Computed values

compound & symmetry & case & method & result \\
\hline
ScCoSn4 & Fmmm & Rh substituting for Co, 1 in 4 & PBEsol & ΔE$_{sub}$ -1.02 eV \\
CaPbTeS & P4/mmm & - & HSE06 & mixing energy relative to CaPbTe$_2$ and CaPbS$_2$ in the P4/mmm structure 112.9 meV per atom \\
CeNi$_2$As$_2$ & P4/nmm & (100) face, t$_{film}$ = 6.3 Å & HSE06 & calculated energy band gap 0.00 eV \\
RbNaPb$_2$As$_2$ & P3m1 & - & GW (G0W0 from PBEsol) & calculated direct gap E$_g$,dir 0.773 eV \\